DFT results

With DFT (r2SCAN), we obtain for Hf8C4N [R-3m] a DOS(EF) of 0.41 per eV per atom.